First-principles data

3C-SiC in F-43m, #216, carbon-site sulfur (S_C), charge state +2, free-carrier scattering neglected
functional: PBEsol (partly with r2SCAN force constants) + T-matrix and Boltzmann transport
remark: the same calculation in r2SCAN missed its lab check on dopants that give free carriers; the defect's scattering is probably a little low; may not be converged in the phonon mesh
defect concentration at which κ_latt(300 K) is 10% below its defect-free value: 9.5e+18 per cm³
defect concentration at which κ_latt(300 K) is 50% below its defect-free value: 2.1e+20 per cm³